First-principles data

r2SCAN run on interstitially incorporated Ir in amorphous La2Si2O7, charge +1, mean over cells' lowest sites (remark: this method missed its lab check; a learned potential made the glass) finished: distance from Ir to its nearest neighbor = 2.04 Å
r2SCAN run on interstitially incorporated Ir in amorphous Nb2O5, charge -1, mean over cells' lowest sites (remark: this method missed its lab check; a learned potential made the glass) finished: distance from Ir to its nearest neighbor = 2.02 Å
r2SCAN run on one Ir interstitial in carbon-doped oxide (SiCOH) with one in four bridges being CH2, charge +2, mean over cells' lowest sites (remark: this method missed its lab check; the glass is a bond-switching model; an electronic state is unsure) finished: distance from Ir to its nearest neighbor = 1.87 Å